* ordered In₀.₇₅Al₀.₂₅P₀.₇₅As₀.₂₅ [Cm, #8]: DFT-r2SCAN average distance from the Al site to its 4 nearest neighbors 2.414 Å
* HOF [P2₁2₁2₁, #19], 1 GPa: rVV10 lowest zone-center optical phonon frequency (negative if imaginary) 85.37 cm-1
* Ta₆C₃N [R3, #146]: r2SCAN+SOC density of electronic states g(E) within roughly 0.2 eV on either side of the Fermi level 0.419 states/eV per atom
* Mg3BN3 [P63/m], at 3 GPa: PET-OMAD-S (machine-learned potential) directionally averaged lattice thermal conductivity κ_L at 300 K 17.16 W m⁻¹ K⁻¹, basal-plane (⊥ c) lattice thermal conductivity at T = 300 K 15.42 W m⁻¹ K⁻¹, lattice thermal conductivity κ_L along c at 300 K 20.65 W m⁻¹ K⁻¹, κ_l,avg (300 K, no isotope scattering) 17.76 W m⁻¹ K⁻¹